DFT results

Within PBEsol on rescaled r2SCAN geometries, cleavage along a (100) plane doped with P at Cu sites in cubic copper (Fm-3m, cubic) (3.92 P atoms/nm² (1 per 4 primitive surface cells), charge-neutral supercell, cleaved between atomic layers 1.79 Å apart) (remark: the same calculation in r2SCAN missed its lab check) is found to have a change in the relaxed work of separation per P atom (its segregation energy from the crystal to the new surface, negative if it embrittles) of -0.74 eV and a relative change in the relaxed work of separation (from the pure crystal's) of -12.8 %.